When the band of the rock of CH3 bonded to Si (the 3rd highest in wavenumber of 3 such; one mode per cell) at the reacting site after the step SiMe3(NMe2) → SiMe3* + NMe2* on bare AlN(10-10) (0.9 nm² cell) is calculated with rev-vdW-DF2 (remark: not checked against measurements; the product may have lower forms), the I$_{IR}$ per cell (E ⊥ surface) is 19 km/mol.
We ran DFT-PBEsol on the band of the Si-H stretch of SiH bonded to three Si (2 modes per cell) at the reacting site before the step SiH3Cl(g) → SiH3* + Cl* (at two bonded surface atoms (bare Si and bare Si)) on otherwise hydrogen-terminated Si(110) surface (1.3 nm² cell) (remark: not checked against measurements; rough, from few k-points) and found that its in-plane IR intensity per cell (x + y) is 150 km/mol.
When the band of the antisymmetric N-C stretch of CH3 bonded to N (mixed with the rock of CH3 bonded to C; rock of CH3 bonded to N; one mode per cell) at the reacting site after the step O-H* + Mo(NtBu)2(NMe2)2 → O-Mo(NtBu)2(NMe2)* + HNMe2 on α-cristobalite SiO$_{2}$(101) slab bearing 4.9 single silanols (≡Si-OH) per square nanometer of surface (1.6 nm² cell) is calculated with r²SCAN+rVV10 (remark: not checked against measurements; the product may have lower forms), the I$_{IR}$ per cell (E ⊥ surface) is 0.3 km/mol.
When the band of the O-H stretch of hydrogen-bonded OH bonded to two Al (the 2nd highest in wavenumber of 3 such; 3 modes per cell) at the reacting site after the step O-H* + MoF6 → O-MoF5* + HF on hydroxylated α-Al$_{2}$O$_{3}$(0001) with a bridging OH density of 15.3 nm⁻² (1.4 nm² cell) is calculated with DFT-PBEsol (remark: not checked against measurements; the product may have lower forms; rough, from few k-points), the in-plane IR intensity per cell (x + y) is 170 km/mol.